First-principles data

## amorphous In-Ga-O with In:Ga = 1:2, O atom (bonded to 1 In and 2 Ga; 2.64 Å from the defect) at an O vacancy holding two H (charge +2; as one H on metal and a hydroxyl; the missing O was bonded to 2 In and 1 Ga; nearest metals Ga at 1.9 Å, In at 2.7 Å, Ga at 3.0 Å, Ga at 3.2 Å and In at 3.4 Å)
DFT (r2SCAN) results
remark: not checked against measurements; a learned potential made the glass; without the cell's charged background, about 0.2 eV higher per unit of positive charge; with the core hole its sign may differ
ΔEB(O 1s, initial state) with respect to the pristine-film O average: 0.03 eV
initial-state O 1s core-level binding energy shift relative to the same atom in the defect-free structure: 0.14 eV

## amorphous Ga-Zn oxide (Ga:Zn = 2:1), O atom (bonded to 2 Ga and 1 Zn; 2.05 Å from the defect) at an O vacancy (charge +2; the missing O was bonded to 2 Ga and 1 Zn; nearest metals Ga at 1.8 Å, Zn at 2.3 Å, Ga at 2.4 Å, Ga at 3.1 Å and Ga at 3.1 Å)
DFT (r2SCAN) results
remark: not checked against measurements; a learned potential made the glass; without the cell's charged background, about 0.2 eV higher per unit of positive charge; with the core hole its sign may differ
ΔEB(O 1s, initial state) with respect to the pristine-film O average: 0.44 eV
initial-state O 1s core-level binding energy shift relative to the same atom in the defect-free structure: 0.59 eV

## amorphous Ga-Zn oxide (Ga:Zn = 5:1), O atom (neighbours Ga at 1.88 Å (which has 4 O), Ga at 1.94 Å (3 O), Ga at 1.94 Å (5 O), Zn at 2.47 Å (5 O); 2.66 Å from the defect) at interstitial H (charge -1; as H on metal; nearest metals Ga at 1.5 Å, Zn at 2.1 Å, Ga at 2.5 Å, Ga at 2.8 Å and Ga at 2.9 Å)
DFT (r2SCAN) results
remark: not checked against measurements; a learned potential made the glass; usually not the lowest form at this charge; without the cell's charged background, about 0.2 eV higher per unit of positive charge; with the core hole its sign may differ
ΔEB(O 1s, initial state) with respect to the pristine-film O average: 0.33 eV
initial-state O 1s core-level binding energy shift relative to the same atom in the defect-free structure: 0.40 eV

## amorphous In-Zn-O with In:Zn = 1:2, O atom (neighbours Zn at 1.97 Å (which has 4 O), Zn at 2.03 Å (4 O), In at 2.11 Å (5 O), In at 2.31 Å (6 O); 2.23 Å from the defect) at an O vacancy (charge +2; the missing O was bonded to 2 In and 2 Zn; nearest metals Zn at 1.7 Å, In at 2.2 Å, In at 2.3 Å, Zn at 2.9 Å and Zn at 3.2 Å)
DFT (r2SCAN) results
remark: not checked against measurements; a learned potential made the glass; without the cell's charged background, about 0.2 eV higher per unit of positive charge; with the core hole its sign may differ
ΔEB(O 1s, initial state) with respect to the pristine-film O average: 0.75 eV
initial-state O 1s core-level binding energy shift relative to the same atom in the defect-free structure: 0.60 eV